First-principles data

α-cristobalite SiO$_2$(101) surface with 4.9 single silanol groups per nm², band of the O-H stretch of weakly hydrogen-bonded OH bonded to Si (the higher in wavenumber of 2 such; 2 modes per cell) at the reacting site before the step O-H* + HfCp(NMe2)3 → O-Hf(NMe2)3* + CpH, cell covering 1.6 square nanometres by rev-vdW-DF2 -> mean bond length ⟨r⟩ of the stretching bonds 0.976 angstrom
H-terminated Si(110) (apart from the reaction site), band of the symmetric Ga-C stretch of CH3 bonded to Ga (one mode per cell) at the reacting site after the step Ga(CH3)3(g) → Ga(CH3)2* + CH3* (at two bonded surface atoms (bare Si and bare Si)), cell covering 1.3 square nanometres by rev-vdW-DF2 (remark: the product may have lower forms) -> mean bond length ⟨r⟩ of the stretching bonds 1.982 angstrom
β-Si3N4(0001) with 6.0 NH2 and 6.0 NH per nm², band of the antisymmetric N-H stretch of weakly hydrogen-bonded NH2 bonded to Si (2 modes per cell) at the reacting site after the step Ru(dmbd)(CO)3 → Ru(dmbd)(CO)2* + CO (dmbd = 2,3-dimethylbutadiene), 1.5 nm² cell by DFT-PBEsol (remark: the product may have lower forms) -> mean bond length ⟨r⟩ of the stretching bonds 1.021 angstrom
hydroxyl-covered monoclinic HfO$_2$(001) with 7.6 bridged OH groups per nm², band of the O-H stretch of weakly hydrogen-bonded OH bonded to two Hf (the higher in wavenumber of 2 such; one mode per cell) at the reacting site after the step O-H* + (O)2HfCl2* → (O)3HfCl* + HCl (earlier: HfCl4 binds at O-H and loses Cl as HCl, then the grafted group loses Cl as HCl to another O-H; one surface proton had also moved), cell covering 1.1 square nanometres by r2SCAN+rVV10 (remark: the product may have lower forms) -> mean bond length ⟨r⟩ of the stretching bonds 0.967 angstrom, Cartesian IFC between the bonded atoms in the bond direction 47.5 eV/Å², H-bond length d(H···O) 2.53 angstrom
amorphous InGaZnO4 with 6.9 OH per nm², band of the antisymmetric C-H stretch of CH3 bonded to Sn (6 modes per cell) at the reacting site before the step O-SnMe3* + H2O → O-SnMe2(OH)* + CH4 (earlier: SnMe4 binds at O-H and loses Me as CH4), 1.2 nm² cell by DFT-PBEsol (remark: one small patch, and a learned potential made the glass) -> mean bond length ⟨r⟩ of the stretching bonds 1.101 angstrom
pristine Ru(0001), band of the antisymmetric C-H stretch of CH3 bonded to Al and Ru (one mode per cell) at the reacting site after the step AlMe3 → AlMe2* + Me*, cell covering 1.0 square nanometres by rev-vdW-DF2 (remark: the product may have lower forms) -> mean bond length ⟨r⟩ of the stretching bonds 1.108 angstrom